Crystal & Symmetry & Method & Onset of direct absorption at 1 per μm [eV] & Computed onset above band gap [eV] & Onset of direct absorption at 10 per μm [eV] & Direct absorption at 589 nm [per μm] & Efficiency of an ideal solar cell 0.5 μm thick by direct absorption [%] \\
\hline
K3TlCl4 & I4/mmm, #139 & r2SCAN shifted to the HSE06 gap + spin-orbit coupling & 3.77 & 0.00 & 4.61 & 0.00 & 0.3 \\
C8H12N2O4S2Zn & P2_1, #4 & r2SCAN+rVV10 shifted to the HSE06 gap & 5.45 & 0.06 & 6.88 & 0.00 & 0.0 \\
CaZrO3 & I4/mcm & r2SCAN shifted to the HSE06 gap & 5.71 & 0.35 & 5.93 & 0.00 & 0.0 \\
Li2CrO4·2H2O & P212121 & r2SCAN shifted to the HSE06 gap & 4.53 & 0.00 & 4.60 & 0.00 & 0.0 \\
C22H32NiO4P2S4 & P-1, #2 & r2SCAN+rVV10 shifted to the HSE06 gap & 4.59 & 1.04 & 4.86 & 0.00 & 0.0 \\
NaLi2PO4 & Pnma, #62 & r2SCAN shifted to the HSE06 gap & 8.28 & 1.03 & 8.73 & 0.00 & 0.0 \\
alpha-tetraphosphorus trisulfide diiodide & - & r2SCAN+rVV10 shifted to the HSE06 gap & 2.92 & 0.04 & 3.10 & 0.00 & 5.5 \\
lautarite (calcium iodate) & - & r2SCAN shifted to the HSE06 gap & 5.29 & 0.20 & 5.54 & 0.00 & 0.0 \\
Sr2SnO2S2 & C2/m, #12 & r2SCAN shifted to the HSE06 gap & 3.84 & 0.36 & 4.16 & 0.00 & 0.3 \\
TlFeF6 & P-31c, #163 & r2SCAN+U shifted to the HSE06 gap & 4.89 & 0.39 & 5.25 & 0.00 & 0.0 \\
YBi2MnO6 & P1, #1 & r2SCAN+U shifted to the HSE06 gap & 3.44 & 0.33 & 4.51 & 0.00 & 1.5 \\
RbLiTiO3 & Cmcm & r2SCAN shifted to the HSE06 gap & 5.25 & 0.12 & 5.38 & 0.00 & 0.0 \\